{"formula": "Cd2SSe", "sg": "R3m, rhombohedral", "case": "(0001) plane strained biaxially by +3%, remaining dimensions unchanged", "xc": "DFT-HSE06", "calculated bandgap energy [eV]": 1.5}
{"formula": "F", "sg": "C2/m", "case": "at 3 GPa", "xc": "DD-r2SCANH", "calculated bandgap energy [eV]": 10.5}
{"formula": "In5AlAs2Sb4", "sg": "P3m1, trigonal", "case": "(0001) plane strained biaxially by +2%, remaining dimensions unchanged", "xc": "DFT-r2SCAN", "calculated bandgap energy [eV]": 0.0}
{"formula": "Sn2Ge3Se2S3", "sg": "Cm, monoclinic", "xc": "MS1", "calculated bandgap energy [eV]": 0.2}